Calculated properties

1. Sn3SiS8 [R-3m]: PET-OMAD-S (machine-learned potential) heat of formation -0.47 eV/atom
2. Al₂NiAg [R3m]: MACE-MPA-0 (machine-learned potential) heat of formation -0.08 eV/atom
3. ordered Cd₀.₅Zn₀.₅O [P3m1]: LDA heat of formation -1.46 eV/atom
4. AlBAs₂ [P3̄m1]: GGA-PBEsol (remark: doubtful: it includes the strain energy of another functional's geometry) heat of formation 0.18 eV/atom